At the DD-r2SCAN level, Ta_Si in β-Si3N4 (in its lowest form at each charge) (remark: the spin is unsure; not checked against measurements) shows a relaxation volume for q = -1, E_F at the VBM of 11.5 Å^3, a defect relaxation volume in charge state -1 at E_F = E_CBM of 9.2 Å^3, a dΔE_f/dε for (001) in-plane biaxial strain (positive in tension), q = -1, ε_F = 0 at the VBM of -238 meV/%, a strain sensitivity of the defect formation energy under [100] uniaxial tensile stress, signed minimum over orientations (q = -1, Fermi level at VBM) of -158 meV/% and a maximum strain derivative of the defect formation energy over orientations, uniaxial tension along [100], charge state -1, Fermi level at the VBM of 8 meV/%.

According to r2SCAN on HSE06 geometries, a vacancy of Al next to interstitial H in wurtzite AlN (P63mc) (charge +1, spin 3/2, about Cs symmetry, nucleus: Al with 4 N at 1.87 to 1.88 Å, 1.88 Å from the atom with the most spin, mean of 2 alike, the higher in isotropic coupling's size of 2 such) (remark: a state with opposed spins is lower; the ground state is unsure) has a Voronoi spin population of the atom of -0.002 electrons.

According to DFT (r2SCAN), a Zn atom (bonded to 4 O; 3.18 Å from the defect) at an O vacancy holding one H (charge +1; as H on metal; the missing O was bonded to 2 In, 1 Ga and 1 Zn; nearest metals In at 2.0 Å, Zn at 2.1 Å, Ga at 2.2 Å, In at 2.8 Å and Zn at 3.2 Å) in InGaZnO4 in the amorphous state (remark: not checked against measurements; a learned potential made the glass; without the cell's charged background, about 0.2 eV higher per unit of positive charge; with the core hole its sign may differ) has a Zn 1s binding energy shift without final-state effects, relative to the Zn average in the defect-free film of 0.06 eV and a Zn 1s binding energy shift in the initial-state approximation, relative to the same atom without the defect of 0.14 eV.

According to rev-vdW-DF2, CH3CHNCH3(ads) on IrAl(110) with Al/Ir termination has a shortest C-Ir distance (adsorbate C, surface Ir) of 2.15 Å, a shortest N-Al distance (adsorbate N, surface Al) of 1.94 Å, a shortest N-Ir distance (adsorbate N, surface Ir) of 2.20 Å, an adsorbate C–C bond length of 1.52 Å and a longest intra-adsorbate C-N bond length of 1.49 Å.

According to r2SCAN+rVV10, trimethoxy(phenyl)silane adsorbed on methylated a-SiO2 (SiOCH model) with 2.8 Si-CH3 and 1.4 OH per nm² (1.45 nm² cell) (remark: not checked against measurements; one patch of a glass that a learned potential made; the slab may have a lower form) has an adsorption energy of the intact molecule, negative when bound of -1.13 eV.

According to HSE06 on r2SCAN geometries, 4H-SiC (P63mc) with Ge on 6.25% of the C sites (3.0×10²¹ cm⁻³) (periodic array of neutral dopants, site beside 4 Si (hexagonal), at the undoped r2SCAN lattice, site symmetry 3m, no spin-orbit coupling) (remark: not checked against measurements; another form is close in energy, and other methods may prefer it; the valence band edge is ill-defined) has a ΔE on doping of the lowest split VBM level of -0.343 eV, a SW of the lowest VBM sublevel of 63 %, a shift caused by doping in the second lowest of the levels split from the top of the valence band of 1.570 eV and a spectral weight of the second-lowest sublevel of the split valence band edge of 30 %.

According to r2SCAN with HSE06 band edges, Ni_i in anatase TiO2 (remark: a lower state may be missing; such peaks were too low in GaN) has a luminescence band maximum for radiative capture of an electron by the defect with charge +3 of 1.18 eV.

According to DFT (r2SCAN), P_O in monoclinic HfO2 (P21/c, no. 14) (on the O site with 4 Hf neighbours at a mean 2.20 Å, net spin 0 μB at charge +3 and 1 μB at charge +2, in a metastable form at charge +2) (remark: it has rearranged away from the named sites; one charge is never the lowest (negative U); this method missed its lab check) has an E(+2/+3) - E_VBM of 3.66 eV and an E_CBM - E(+2/+3) of 0.92 eV.

At the B2GP-PLYP-D3(BJ)//ωB97X-D3(BJ) level, the gas-phase dissociative electron attachment e⁻ + c-C4F7 → C4F6⁻ (SMILES FC1(F)[C]C(F)(F)C1(F)F) + F (parent molecule: heptafluorocyclobutyl radical) (remark: not checked against measurements) shows a thermochemical threshold at 0 K of 2.15 eV.

According to DLPNO-CCSD(T)/CBS//B3LYP-D4 plus ωB97M-V/SMD solvation, the aqueous oxidation of the Si-H bond of Si(NH2)3-H (a cluster model of hydrogen-rich nitride or polysilazane) by H2O2 (3 further explicit waters, etchant at 1 mol/L, an alternative to the lowest path found, multistep oxidation) (remark: this method missed its lab check; the vibrations don't confirm a saddle) has a Gibbs free energy of activation ΔG‡ at 25 °C for the greatest climb from the reactants or any previously reached minimum of 65.3 kJ/mol.

At the binary-encounter-Bethe (BEB) theory on Hartree-Fock orbitals with an ωB97M-V threshold level, gaseous InCl2(OEt) (name: dichloro(ethoxo)indium) (remark: not checked against measurements) shows a σ_ion (total, electron impact, 12 eV) of 0.337 Å², a σ_ion (total, electron impact, 15 eV) of 1.79 Å², a σ_ion (total, electron impact, 20 eV) of 5.40 Å², a σ_ion (total, electron impact, 30 eV) of 10.5 Å², a σ_ion (total, electron impact, 50 eV) of 15.1 Å² and a σ_ion (total, electron impact, 70 eV) of 16.2 Å².

According to r2SCAN+rVV10, a single In adatom on Ru(0001) has a nearest Ru neighbor distance at the minimum-energy binding site of 2.73 Å, a vertical distance above the outermost atom of the clean surface, at the minimum-energy site of 2.20 Å, a net Bader charge at the lowest-energy adsorption site of 0.37 e and an adatom spin moment magnitude (Hirshfeld) at the preferred adsorption site of 0.00 μB.

At the optB88-vdW//rev-vdW-DF2 level, VBr2 (C2/m) (remark: open d shells are described poorly without a U; only collinear orders in a small cell were searched) shows a total magnetic moment per formula unit of 0.00 μB and a largest local moment of 2.60 μB.

At the PBE0-D3(BJ)//ωB97X-D3(BJ) level, the gas-phase dissociative ionization e⁻ + Mo(NtBu)2Br2 → Mo(NtBu)Br2⁺ + NtBu + 2 e⁻ (remark: not checked against measurements; the double hybrid and the other functionals disagree) shows a thermochemical threshold at 0 K of 12.01 eV.

According to RPBE//rev-vdW-DF2, HCl on Al-terminated θ-CuAl2(001) (remark: the same calculation in rev-vdW-DF2 missed its lab check on binding energies; some starts fell apart, so it may be short-lived) has an adsorption Gibbs free energy ΔG_ads(T, p) at T = 200 °C and p = 10 Pa, harmonic approximation of 0.91 eV, an adsorption Gibbs free energy ΔG_ads(T, p) at T = 300 °C and p = 10 Pa, harmonic approximation of 1.10 eV and an adsorption Gibbs free energy ΔG_ads(T, p) at T = 400 °C and p = 10 Pa, harmonic approximation of 1.30 eV.

At the rev-vdW-DF2 level, SiHBr2(a) → SiHBr(a) + Br(a) on the Si-terminated (10-12) face of NbSi2 (remark: not checked against measurements) shows a surface reaction energy ΔE, each adsorbate in its own cell of -0.78 eV.

At the DFT-PBEsol level, Dy-substituted m-phase Hf0.5Zr0.5O2 (P21/c) with a Dy cation fraction of 18.8% and a compensating O-vacancy fraction of 4.69% (stress-free, one quasi-random Hf13Zr13Dy6O61 cell) (remark: not checked against measurements) shows a shortest pseudocubic lattice parameter of 5.187 Å, a pseudocubic lattice parameter b_pc, with a_pc ≤ b_pc ≤ c_pc of 5.216 Å and a longest pseudocubic axis of 5.326 Å.

At the r2SCAN+rVV10 level, CNMe adsorbed on hydroxylated α-Al2O3(0001), with 15.3 bridging OH per nm² (coverage 0.73 per nm², intact) (remark: not checked against measurements) shows an energy of adsorption, negative when adsorption is favorable of -0.41 eV.

According to DFT-PBEsol, P42/nmc tetragonal ZrO2, Lu on 18.8% of cation sites, compensating O vacancies on 4.69% of O sites (stress-free, one quasi-random Zr26Lu6O61 cell) (remark: the same calculation in r2SCAN+rVV10 missed its lab check; nearer to cubic than to tetragonal) has a mean static k value at fixed strain of 37.5, a smallest principal value of ε_r^S (static) of 29.6, an intermediate principal value of the clamped static dielectric tensor of 38.4 and a highest principal component of the static clamped-strain permittivity of 44.3.

According to scalar-relativistic r2SCAN, the germanium–strontium neutral-atom pair in isolation (lowest electronic state found, relative to the separate atoms) (remark: not checked against measurements) has an interatomic potential energy U(r) at r = 0.3 Å of 7844.1 eV, an interatomic potential energy U(r) at r = 0.35 Å of 5278.4 eV, an interatomic potential energy U(r) at r = 0.4 Å of 3681.5 eV, an interatomic potential energy U(r) at r = 0.45 Å of 2622.6 eV, an interatomic potential energy U(r) at r = 0.5 Å of 1928.9 eV and an interatomic potential energy U(r) at r = 0.6 Å of 1080.4 eV.

According to RPBE//rev-vdW-DF2, CH2C(O)CHC(CH)O adsorbed on Pt(111) (remark: the same calculation in rev-vdW-DF2 missed its lab check) has a formation energy taking CH4(g), H2O(g) and H2(g) as reference states of 8.37 eV.

At the r2SCAN+rVV10 level, a single Au adatom on the Cu(100) surface shows a closest Cu separation at the diffusion saddle point (lowest-barrier hop) of 2.43 Å, a height above the topmost atom of the clean surface at the saddle point of the lowest-barrier hop of 2.02 Å, a Bader charge at the transition state of the lowest-barrier hop of -0.37 e and a magnitude of the adatom's Hirshfeld magnetic moment (spin only) at the easiest hop's transition state of 0.00 μB.

At the HSE06 on r2SCAN geometries level, an O atom (bonded to 3 In; 2.90 Å from the defect) at interstitial H (charge -1; as H on metal; nearest metals In at 1.9 Å, In at 2.0 Å, In at 2.8 Å, In at 2.8 Å and In at 3.3 Å) in amorphous In2O3 (remark: such values missed their lab check; a learned potential made the glass; usually not the lowest form at this charge) shows a ¹⁷O C_Q of 4.76 MHz.

According to CCSD(T)//ωB97X-D3(BJ), the reaction SnHCl3(g) + e⁻ → SnCl3⁺(g) + H⁻(g) + e⁻ (remark: not checked against measurements) has a thermochemical threshold at 0 K of 10.91 eV.